We ran DFT (LDA) on CsZnInBr5Cl (space group P1) (remark: doubtful) and found that its directionally averaged hole effective mass (harmonic mean) is 1.984 m_0.
We ran mBEEF on Y2AlGaW2O12 (space group P-3) (remark: doubtful) and found that its directionally averaged hole effective mass (harmonic mean) is 2.318 m_0.
We ran rVV10 on monoclinic InAl₂Se₃ (space group C2/m) and found that its directionally averaged hole effective mass (harmonic mean) is 0.608 m_0, its Hill-averaged shear modulus GH is 13.68 GPa, its Young's modulus (Voigt–Reuss–Hill average) is 34.98 GPa and its isotropic Poisson ratio (VRH) is 0.278.
We ran DFT-PBEsol on Li2SrBr4 (space group C2/m) and found that its directionally averaged hole effective mass (harmonic mean) is 1.205 m_0, its Hill-averaged shear modulus GH is 4.97 GPa, its Young's modulus (Voigt–Reuss–Hill average) is 12.95 GPa, its isotropic Poisson ratio (VRH) is 0.302, its longitudinal wave velocity of the polycrystalline aggregate is 2.294 km/s and its S-wave velocity of the polycrystalline material is 1.222 km/s.
We ran DFT-r2SCAN on monoclinic K₂Au₂ICl₃ (space group Cm) and found that its directionally averaged hole effective mass (harmonic mean) is 2.950 m_0, its Hill-averaged shear modulus GH is 2.77 GPa, its Young's modulus (Voigt–Reuss–Hill average) is 7.45 GPa, its highest phonon frequency at q = 0 for the cell used in the calculation is 333.0 1/cm, its isotropic Poisson ratio (VRH) is 0.347 and its longitudinal wave velocity of the polycrystalline aggregate is 1.711 km/s.
We ran optB86b-vdW+U on trigonal BaV₂PdO₈ (space group P3̄) and found that its directionally averaged hole effective mass (harmonic mean) is 2.366 m_0.
When trigonal HgAlSI (space group P3m1) is calculated with rVV10, the directionally averaged hole effective mass (harmonic mean) is 0.548 m_0, the Hill-averaged shear modulus GH is 11.82 GPa, the Young's modulus (Voigt–Reuss–Hill average) is 30.48 GPa, the single-crystal elastic constant C11 is 68.44 GPa and the single-crystal elastic constant C12 is 21.22 GPa.
We ran DFT-r2SCAN on trigonal SrZn₂P₂ (space group P3̄m1) (at 6 gigapascals) and found that its directionally averaged hole effective mass (harmonic mean) is 0.237 m_0.
When orthorhombic CuGeNO (space group Pmc2₁) is calculated with r2SCAN+D3(BJ)-ATM (remark: doubtful), the directionally averaged hole effective mass (harmonic mean) is 1.138 m_0.
We ran DFT (LDA) on orthorhombic GaAl₂SbAs₂ (space group Imm2) and found that its directionally averaged hole effective mass (harmonic mean) is 0.175 m_0, its Hill-averaged shear modulus GH is 38.02 GPa, its Young's modulus (Voigt–Reuss–Hill average) is 96.34 GPa, its isotropic Poisson ratio (VRH) is 0.267 and its empirically predicted hardness HV is 5.742 GPa.
We ran DFT-PBEsol on monoclinic Ca₄H₆BrCl (space group C2/m) (remark: doubtful: it relaxed to a cell whose proportions differ from the given one's by over 8%) and found that its directionally averaged hole effective mass (harmonic mean) is 0.199 m_0, its Hill-averaged shear modulus GH is 30.69 GPa, its Young's modulus (Voigt–Reuss–Hill average) is 75.57 GPa, its highest phonon frequency at q = 0 for the cell used in the calculation is 1123 1/cm, its energy of mixing ΔE_mix (reference states: Ca₂H₃Br and Ca₂H₃Cl, both in space group P3̄m1) is 2.819 meV atom⁻¹ and its isotropic Poisson ratio (VRH) is 0.231.
When tetragonal BaMgAsH (space group P4/nmm) is calculated with DFT (LDA), the directionally averaged hole effective mass (harmonic mean) is 0.360 m_0.
We ran mBJ on rhombohedral MgInAlO₄ (space group R3m) and found that its directionally averaged hole effective mass (harmonic mean) is 3.032 m_0.
When monoclinic Li₂ZnSiSe₂S₂ (space group C2) is calculated with optPBE-vdW, the directionally averaged hole effective mass (harmonic mean) is 0.988 m_0.
When NaLa2CsTe4 (space group P2/m) is calculated with DFT-r2SCAN, the directionally averaged hole effective mass (harmonic mean) is 0.519 m_0.
We ran WC on rhombohedral NaCaSeCl (space group R3m) (remark: doubtful) and found that its directionally averaged hole effective mass (harmonic mean) is 0.910 m_0.
We ran DFT-r2SCAN on tetragonal Al₃PAs₂ (space group I4̄m2) and found that its directionally averaged hole effective mass (harmonic mean) is 0.299 m_0.
When rhombohedral Mg₃ZnGe₂O₈ (space group R3̄m) is calculated with v2-sregTM (remark: doubtful), the directionally averaged hole effective mass (harmonic mean) is 1.410 m_0.
When monoclinic Cu₂AgC₃N₃S₃ (space group Cm) is calculated with HSE03, the directionally averaged hole effective mass (harmonic mean) is 0.729 m_0, the Hill-averaged shear modulus GH is 11.58 GPa, the Young's modulus (Voigt–Reuss–Hill average) is 31.26 GPa, the highest phonon frequency at q = 0 for the cell used in the calculation is 2264 1/cm, the energy of mixing ΔE_mix (reference states: CuCNS and AgCNS, both in space group R3m) is 2.845 meV atom⁻¹ and the isotropic Poisson ratio (VRH) is 0.349.
When TlSeS (space group P21/c) is calculated with r2SCAN+D3(BJ), the directionally averaged hole effective mass (harmonic mean) is 0.468 m_0.
We ran TASK on KAgO (space group P4/nmm) (remark: doubtful) and found that its directionally averaged hole effective mass (harmonic mean) is 2.543 m_0.
We ran MS2 on monoclinic PbMg₂SeTe₂ (space group Cm) and found that its directionally averaged hole effective mass (harmonic mean) is 0.800 m_0.
We ran rev-vdW-DF2 on rhombohedral LaAlPAs (space group R3m) (remark: doubtful) and found that its directionally averaged hole effective mass (harmonic mean) is 0.290 m_0.
We ran OFR2 on hexagonal MgZn₂Se₃ (space group P6₃mc) and found that its directionally averaged hole effective mass (harmonic mean) is 0.364 m_0.